First-principles data

crystal; symmetry; case; method; EA [eV]
CoTeI; C2/m; 2D form, 1L; rVV10; 4.42
KIrSe2; R-3m; (11-20) surface, 11.6 Å film; DFT-LDA; 3.56